First-principles data

[HSE06 on r2SCAN geometries] amorphous InGaZnO4 of low density (4.75 g/cm³), O atom (bonded to 2 Ga and 1 Zn; 2.76 Å from the defect) at an O vacancy holding one H (charge -1; as H on metal; the missing O was bonded to 2 In and 1 Ga; nearest metals Ga at 1.7 Å, In at 1.9 Å, Ga at 3.3 Å, Zn at 3.6 Å and In at 3.7 Å) (remark: such values missed their lab check; a learned potential made the glass; it may ionize in a larger cell; metals trap two of the electrons, and in HSE06 such forms are almost never as stable as charge +1): quadrupole coupling C_Q of ¹⁷O = 5.19 MHz
[PBEsol + Boltzmann transport with a constant mean free path] CaSn in Cmcm, r²SCAN meta-GGA geometry, axes labelled b, a, c from longest to shortest (remark: the same calculation in r2SCAN missed its lab check): apparent carrier density from the size of the mean Hall coefficient at 295 K = 0.964 ×10²² cm⁻³, Hall mobility at 295 K per nm of mean free path = 2.46 cm²/(V s)
[rev-vdW-DF2] OH-covered (0001) face of α-Al₂O₃ bearing 15.3 bridging OH groups per square nanometre, ordered monolayer of the silanetriol C12H25F3O3Si (O-H* + R-Si(OH)3 → O-Si(OH)2R* + H2O, R = 12,12,12-trifluorododecyl), molecules packed at 3.41 per nm², 2 to a cell (remark: this kind of calculation missed its lab check; such tilts were far too large; the silanes aren't cross-linked): mean tilt of the tails from the surface normal = 51 degrees
[r2SCAN+rVV10] AlMe2(OiPr) adsorbed on bare C54-TiSi2(001), coverage 0.64 per nm², intact (remark: the thin slab distorts; the surface is metastable, as it has a lower form; a bond of the surface opens): shortest bond from adsorbate Al to surface Ti = 2.92 Å, shortest bond from adsorbate C to surface Ti = 2.40 Å, shortest bond from adsorbate Al to surface Si = 2.60 Å, shortest bond from adsorbate H to surface Ti = 2.09 Å, shortest bond from adsorbate O to surface Ti = 2.08 Å, largest change in Al-O bond length on adsorption = 0.187 Å
[CCSD(T)//ωB97X-D3(BJ)] gas-phase dissociative ionization e⁻ + Se(SiMe3)F → SeF⁺ + SiMe3 + 2 e⁻ (remark: not checked against measurements): thermochemical threshold energy at 0 K = 13.12 eV
[transition-state theory on r2SCAN-D4//PBE0-D3(BJ)] gas-phase reaction Rh(Me-amd)(cod) + NH3 → Rh(NH2)(cod) + HMe-amd, Me-amd: N,N'-dimethylacetamidinato, cod: 1,5-cyclooctadiene (remark: not checked against measurements; the saddle lies below the separated products; the reactants first form a complex; the barrier from the reactants' complex may be much higher): log10 of the rate per molecule in s⁻¹ under 100 Pa of the co-reactant (200 °C) = -5.7, log10 of the rate per molecule in s⁻¹ under 100 Pa of the co-reactant (300 °C) = -3.1, log10 of the rate per molecule in s⁻¹ under 100 Pa of the co-reactant (400 °C) = -1.2
[r2SCAN] Al grain-boundary diffusion in fcc Cu along the Σ5 (310)[001] symmetric tilt boundary (remark: this method missed its lab check; may depend on the cell's width): activation energy including any defect formation (along [1-30]) = 1.17 eV, activation energy in the easiest direction minus the bulk's = -0.97 eV, activation energy in the easiest direction minus the bulk's, plus the segregation energy = -1.16 eV
[B2GP-PLYP-D3(BJ)//ωB97X-D3(BJ)] gas-phase dissociation SnMe3(vinyl) → SnMe3 + C2H3 (remark: not checked against measurements): bond dissociation energy at 0 K = 3.32 eV
[PBEsol on r2SCAN+rVV10 geometries] rutile TiO₂ with 2 Ti replaced by Al and 1 oxygen vacancy in a supercell of 8 formula units, single quasirandom supercell with Cm symmetry at zero stress, a ≤ b along the ideal rutile axes (remark: not checked against measurements): mean Born effective charge of O along a = -2.62 e, mean Born effective charge of O along b = -2.62 e, mean Born effective charge of O along c = -2.93 e
[rev-vdW-DF2] SiI2OCH3 adsorbed on Si-terminated HfSi(210) (axes b < c < a): longest Si-I bond length within the adsorbate = 2.82 Å
[r2SCAN] amorphous oxide with a metal composition of In:Ga:Zn = 2:1:2, O atom (bonded to 3 In and 1 Ga; 3.45 Å from the defect) at interstitial H (charge -1; as a hydroxyl; nearest metals In at 2.6 Å, In at 2.6 Å, Zn at 2.7 Å, Zn at 2.8 Å and Zn at 3.0 Å) (remark: such values missed their lab check; a learned potential made the glass; it may ionize in a larger cell; metals trap two of the electrons, and in HSE06 such forms are almost never as stable as charge +1; includes a lasting rearrangement of the glass): quadrupole coupling C_Q of ¹⁷O = 2.20 MHz, field-gradient asymmetry η = 0.49
[r2SCAN] Cu_i in a-C:H with 36 at.% H, for q = +1, averaged over cells with only the lowest-energy site of each counted (remark: the glass is a bond-switching model): Bader charge of Cu = 0.61 e, net spin moment = 0 μB
[PBE0-D3(BJ)//ωB97X-D3(BJ)] gaseous HfCl(NH3), name: amminechlorohafnium (remark: not checked against measurements): vertical ionization energy = 5.89 eV, adiabatic ionization energy = 5.80 eV, vertical electron affinity = 0.23 eV
[r2SCAN+rVV10 on rescaled rev-vdW-DF2 geometries] single Hf_Ir defect on a site 2.2 Å under the stepped (211) surface of Ir (remark: the same calculation in rev-vdW-DF2 missed its lab check on pure metals): substitution energy (Hf taken from solid Hf, Ir returned to solid Ir) = -3.08 eV, segregation energy (from the like site 4.6 Å deep, negative if this site is favored) = -0.63 eV
[HSE06 + transition-state theory with r2SCAN prefactors] oxygen vacancy in 5:1:6 amorphous In-Ga-Zn oxide (In:Ga:Zn cation ratio), 162-atom cell, configuration 1 (remark: a learned potential made the glass; not checked against measurements; the highest saddle's energy is only estimated): activation energy of the defect's diffusivity (charge +2, 100 to 400 °C) = 1.18 eV, log10 of the diffusivity's Arrhenius prefactor in cm²/s (charge +2, 100 to 400 °C) = -1.4
[HSE06 on r2SCAN geometries] amorphous oxide with a metal composition of In:Ga:Zn = 1:2:1, O atom (bonded to 2 Ga and 2 Zn; 3.65 Å from the defect) at an O vacancy holding one H (charge -1; as H on metal; the missing O was bonded to 1 In, 2 Ga and 1 Zn; nearest metals Ga at 1.8 Å, In at 2.0 Å, In at 2.2 Å, Zn at 2.5 Å and In at 3.2 Å) (remark: such values missed their lab check; a learned potential made the glass; the structure isn't a minimum in HSE06; metals trap two of the electrons, and in HSE06 such forms are almost never as stable as charge +1; the sign means little, as η is near 1): quadrupole coupling C_Q of ¹⁷O = 3.84 MHz
[r2SCAN+rVV10//rev-vdW-DF2] CHC(C)C(CH3)CO adsorbed on Ru(10-15) (remark: the same calculation in rev-vdW-DF2 missed its lab check): formation energy (against CH4(g), H2O(g) and H2(g)) = 5.66 eV
[r2SCAN] an O vacancy in amorphous In-Ga-Zn oxide (In:Ga:Zn = 3:1:1), mean over O sites bonded to 2 In + 2 Zn (remark: a learned potential made the glass; not checked against measurements): energy relative to the average O site (charge +2) = -0.13 eV
[harmonic transition-state theory on rev-vdW-DF2] CH₃N* → CH₃* + N* on Ni(111) (remark: this method missed its lab check on barriers): log10 of the forward rate constant in s⁻¹ (200 °C) = -3.7, log10 of the forward rate constant in s⁻¹ (300 °C) = -0.8, log10 of the forward rate constant in s⁻¹ (400 °C) = 1.3, log10 of the backward rate constant in s⁻¹ (300 °C, per site at unit coverages) = 2.2
[ωB97M-V/SMD//B3LYP-D4] aqueous cleavage of the Sn-O bond of Sn(OH)3-OSn(OH)2CH3 (a cluster model of a tin-oxo resist) by H2O2 (keeping its O-O bond), plus 3 explicit H2O, etchant conc. 1 M, route beginning with attachment of the incoming group to the metal (remark: this method missed its lab check; rough, as its top isn't a saddle; the metal has fewer neighbors than in many solids, so may react far more easily than its film; the metal may hold too few waters; ωB97M-V's barriers on metals are below measured ones; forms with a further bridge, which can be much lower, were left out): Gibbs energy barrier at 25 °C (largest rise from the reactants or any minimum reached first) = 54.3 kJ/mol, log10 of the Eyring rate per bond in s⁻¹ (25 °C, 1 mol/L of etchant) = 3.3
[collision-limit rate theory on PBE0-D3(BJ)//ωB97X-D3(BJ)] bimolecular gas-phase exchange ZrF₄ + Zn(C₂H₅)₂ → Zr(C₂H₅)F₃ + Zn(C₂H₅)F (remark: not checked against measurements; no saddle was found, and the real rate may be far lower): log10 of an upper bound on the rate constant in cm³ molecule⁻¹ s⁻¹ (100 °C, high-pressure limit) = -22.4, log10 of an upper bound on the rate constant in cm³ molecule⁻¹ s⁻¹ (200 °C, high-pressure limit) = -19.4, log10 of an upper bound on the rate constant in cm³ molecule⁻¹ s⁻¹ (300 °C, high-pressure limit) = -17.5, log10 of an upper bound on the rate constant in cm³ molecule⁻¹ s⁻¹ (400 °C, high-pressure limit) = -16.1
[B3LYP-D4/C-PCM with 12 explicit outer waters] [Ga(CH₃N₅)(OH)(H₂O)₄]²⁺(aq), octahedral, singlet, ligand bound by 1 ring N, protonated at ring N; ligand, in any protonation state: 5-aminotetrazolate: mean bond length from Ga to the ligand's ring N = 2.077 Å, mean bond length from Ga to hydroxide = 1.905 Å, mean bond length from Ga to water = 2.037 Å, number of hydrogen bonds donated to the outer waters = 8, number of hydrogen bonds accepted from the outer waters = 2
[r2SCAN-D4/SMD//B3LYP-D4] wet-etch step in which water, with the help of H₃PO₄(aq), cleaves the B-O bond of B(OH)F-OSi(OH)₃ (model cluster for borosilicate glass), 1 M etchant, 3 more waters treated explicitly, associative channel (remark: this method missed its lab check): Gibbs energy of the reactant complex relative to the separated reactants (25 °C) = 1.4 kJ/mol, Gibbs energy of the first transition state relative to the separated reactants (B-O forms, 25 °C) = 20.0 kJ/mol, Gibbs energy of the first intermediate relative to the separated reactants (adduct, 25 °C) = -9.1 kJ/mol, Gibbs energy of the second intermediate relative to the separated reactants (adduct, 25 °C) = 2.5 kJ/mol, Gibbs energy of the third transition state relative to the separated reactants (B-O breaks and H transfer, 25 °C) = 36.4 kJ/mol, Gibbs energy of the product complex relative to the separated reactants (25 °C) = 9.3 kJ/mol
[r2SCAN+rVV10] a bilayer of WSSe (S-W-Se from the bottom) in AbA AcA stacking, sites lettered from the bottom, anions in capitals (remark: not checked against measurements): energy relative to AbA BaB stacking = 69.50 meV per unit cell, interlayer spacing between the facing atomic planes = 3.766 Å, electrostatic potential step (vacuum above minus below) = 1393.0 mV